Computed values

Formula	Space group	Case	Method	Remark	Magnetic moment per atom [μB per atom]
CrSb3S8	R-3m	-	r2SCAN+rVV10	-	0.16
MnPd2In	Fm-3m	(110) surface, 4.5 Å film	HSE06 hybrid DFT	-	1.23
Co2Pt2Ni7	C2/m	(110) surface, 9.7 Å film	GGA-PBEsol	-	0.83
CaMgO2 (calcium magnesium dioxide)	-	(010)-oriented film, ~9 Å thick, outermost Mg replaced by Cu	PBEsol+U+D3	-	0.12
Cr7MnW4Ge2Si2	Fmm2	-	HSEsol	-	0.77
Fe4TaHf5	P4/mmm	(110) face, t_film = 6.6 Å	r2SCAN meta-GGA	doubtful	0.39
NiIr2O6	P42/mnm	(100) face, t_film = 4.4 Å	r2SCAN meta-GGA	-	0.36
Co3Ir3MoNb	Amm2	-	r2SCAN meta-GGA	-	0.46